Task: estimate the HSE06 hybrid DFT result for AuSiP (R3m).
Answer: calculated band gap Eg 1.4 eV

Task: estimate the r2SCAN with independent particles and HSE06's gap, at long wavelengths result for BaSi6ON8 (Imm2) (gap: HSE06, wavelength: 589, thickness: 500).
Answer: independent-particle refractive index in the long-wavelength limit 1.95 and static birefringence Δn (IPA) 0.011

Q: What does r2SCAN+rVV10 give for AgHg2AlTe4 (105) (I-4) (remark: perhaps lowered by a distortion)?
A: The surface energy is 0.4 J/m2.

Q: What does r2SCAN, for the best-conducting or the mean polarisation give for Mn4Co5Ga (P4/mmm) (remark: above a zero of ε1 at 1.55 eV that is too damped to count)?
A: The first plasmon energy Ep (best-conducting or mean polarisation) is 15.82 eV.

Q: What does strained cells' levels (r2SCAN, without spin-orbit coupling) give for ordered In0.5Ga1.5O3 (R3) (temperature: 900, bands: hse06, carriers: electrons, doping: 19)?
A: The electron deformation potential is 8.6 eV.

Q: What does r2SCAN meta-GGA give for Hg3BeS4 (I-42m)?
A: The ρ_calc is 6.84 g/cm^3, the E_compound − E_competing phases is 50 meV/atom and the cohesive energy of the solid is 2.56 eV per atom.

Task: estimate the G₀W₀@r2SCAN (with r2SCAN's spin-orbit coupling added) result for calcium bismuth tantalate (I4/mmm).
Answer: calculated min. direct gap (G0W0, incl. SOC) 3.68 eV and calculated Eg,dir − Eg (G0W0+SOC) 0.53 eV

Q: What does r2SCAN meta-GGA give for Lu3Sb2Se (103) (Immm)?
A: The surface energy is 0.6 J/m2.

Q: What does phonons at Γ and the response to a field (r2SCAN+rVV10) give for ordered Mg0.5Cd0.5Te (P-4m2)?
A: The AMSET input static dielectric constant ε0 is 8.7 and the ħω_po is 24 meV.

Task: estimate the r2SCAN meta-GGA result for holmium chromite (100) (Pnma).
Answer: surface energy 1.8 J/m2

Q: What does HSEsol give for NaSb (P21/c)?
A: The calculated band gap Eg is 0.9 eV.
Measurements on it find a band gap of 0.82 eV.

Task: estimate the r2SCAN meta-GGA result for the (103) surface of Fe4CoAl (P4/mmm).
Answer: work function Φ 4.7 eV

Task: estimate the r2SCAN+rVV10 result for the (0001) surface of GaSiTe (R-3m).
Answer: valence band maximum below the vacuum level 5.3 eV

Task: estimate the phonons alone in PBEsol, with the spins held in order, at 300 K result for D019 Fe3Ga.
Answer: electron MFP for e-ph scattering ℓe-ph(300 K) 7.2 nm and electron-phonon resistivity ρe-ph at room temperature 38.08 μΩ cm

Q: What does r2SCAN+rVV10 give for NaCa2PrF8 (I4/mmm)?
A: The ρ_calc is 3.99 g/cm^3 and the E_compound − E_competing phases is 26 meV/atom.

Q: What does r2SCAN meta-GGA give for Ta3C2 (R-3m)?
A: The K0 is 292 GPa.

Q: What does Meep, on r2SCAN+rVV10 give for CoSbTe (P2/m)?
A: The extinction ratio of the wire grid at 248 nm is 25.5 dB and the wire-grid polarizer transmittance at 248 nm is 50 %.

Q: What does r2SCAN meta-GGA give for InNb2S4 (Imm2)?
A: The plasma energy along the a direction is 2.59 eV, the plasma frequency along the b axis is 0.32 eV and the plasma frequency for light polarized along c is 2.88 eV.

Task: estimate the Boltzmann equation in r2SCAN result for CuMg2AlSe4 (I-42m).
Answer: r2SCAN BTE coherent share of κ_lat at room temperature 2.44 %, ratio of maximum to minimum directional lattice thermal conductivity at room temperature from the Boltzmann transport equation with the r2SCAN functional 1.04, lattice contribution to the thermal conductivity along the least conducting axis at room temperature, calculated by solving the BTE with the r²SCAN functional 5.45 W/m·K, r2SCAN Boltzmann-equation mean phonon linewidth relative to frequency at room temperature 1.84 % and average κL (r2SCAN, 300 K) 5.51 W/m·K

Task: estimate the r2SCAN meta-GGA result for the (170) surface of CaNiIn2 (Cmcm) (no spin).
Answer: surface energy 0.8 J/m2

Task: estimate the r2SCAN+rVV10 result for NiInSb (110) (F-43m) (non-spin-polarized).
Answer: surface energy 0.9 J/m2

Task: estimate the r2SCAN+rVV10 result for rock-salt yttrium monophosphide (Fm-3m).
Answer: plasma energy along the a direction 1.81 eV, plasma frequency along the b axis 1.81 eV, plasma frequency for light polarized along c 1.81 eV and highest Drude plasma frequency along any direction 1.81 eV

Q: What does full matrix elements in PBEsol, on HSE06's bands give for ordered Mg0.5Cd0.5GeP2 (I-4)?
A: The full-matrix-element hole mobility is 290 cm² V⁻¹ s⁻¹.

Q: What does a symmetry test for piezoelectricity give for Mg3FeO4 (Pm-3m)?
A: The largest squared coupling factor of the longitudinal thickness mode is 0.0 %, the highest longitudinal piezoelectric charge constant is 0.0 pC/N, the abs(d33) is 0.0 pC/N, the maximum longitudinal piezoelectric constant e33 is 0.00 C/m², the largest transverse piezoelectric stress coefficient e31,f of a film clamped in plane is 0.00 C/m² and the maximum piezoelectric voltage constant g33 is 0.0 mV m/N.

Q: What does r2SCAN meta-GGA give for LiLaTe2 (R-3m)?
A: The magnetic moment is 0.0 μB per atom.

Task: estimate the perturbation theory (r2SCAN) result for BiInS3 (Pnma) (temperature: 600, bands: hse06, carriers: electrons, doping: 19).
Answer: high-frequency dielectric constant ε∞ used in the AMSET calculation 8.8

Task: estimate the r2SCAN meta-GGA result for Cu2Al3 (P-3m1).
Answer: RMS Fermi velocity vF,rms 10.67 10⁵ m/s, plasma energy along the a direction 6.42 eV, plasma frequency along the b axis 6.42 eV and plasma frequency for light polarized along c 5.79 eV

Q: What does r2SCAN+U give for chromous phosphate (P21/c)?
A: The MFP above which phonons contribute half of κL at room temperature from the Boltzmann transport equation with r²SCAN+U is 30.4 nm and the relative weight of four-phonon processes in the scattering of heat-conducting phonons at room temperature (r2SCAN+U Boltzmann transport) is 11.7 %.

Q: What does r2SCAN+rVV10 give for tetragonal BiOI (P4/nmm)?
A: The BTE-calculated LTC along the a axis at room temperature using r2SCAN is 3.70 W/m·K, the κph(300 K) parallel to b from the Peierls–Boltzmann equation at the r²SCAN level is 3.70 W/m·K, the lattice thermal conductivity κL in the c direction at room temperature from the phonon BTE with the r2SCAN functional is 0.57 W/m·K, the phonon mean-free-path at a normalised accumulated thermal conductivity of 0.5 at room temperature (Peierls–Boltzmann equation, r²SCAN) is 16.9 nm, the isotopically pure average lattice thermal conductivity at room temperature (r2SCAN, BTE) is 2.65 W/m·K and the Γ_4ph/Γ_total of heat-carrying phonons (r2SCAN+vdW, 300 K) is 15.5 %.

Task: estimate the r2SCAN meta-GGA result for LiMgAlH6 (P321).
Answer: BTE-calculated LTC along the a axis at room temperature using r2SCAN 10.07 W/m·K, κph(300 K) parallel to b from the Peierls–Boltzmann equation at the r²SCAN level 10.07 W/m·K, lattice thermal conductivity κL in the c direction at room temperature from the phonon BTE with the r2SCAN functional 11.87 W/m·K, phonon mean-free-path at a normalised accumulated thermal conductivity of 0.5 at room temperature (Peierls–Boltzmann equation, r²SCAN) 55.6 nm, isotopically pure average lattice thermal conductivity at room temperature (r2SCAN, BTE) 11.06 W/m·K and relative weight of four-phonon processes in the scattering of heat-conducting phonons at room temperature (r2SCAN Boltzmann transport) 5.0 %

Task: estimate the r2SCAN meta-GGA result for L11 NiCu.
Answer: modulus of rigidity (G) 81 GPa and Young's modulus 213 GPa
Measurements on Cu0.5Ni0.5 (alloy, Fm-3m) find a Young's modulus of 200 GPa (film, homogeneous annealed foil, (111) texture, in-plane, microtensile test).

Q: What does r2SCAN meta-GGA give for MgZn2S3 (Cmc21)?
A: The ρ_calc is 3.38 g/cm^3, the E_compound − E_competing phases is 16 meV/atom and the cohesive energy of the solid is 3.44 eV per atom.